[mBJ] Y2ScInN4 (Cmmm): electron effective mass = 0.40 mₑ
[optB88-vdW] Cs2LaAgI6 (P-3m1): harmonic average of the effective mass of holes over crystal directions = 1.095 mₑ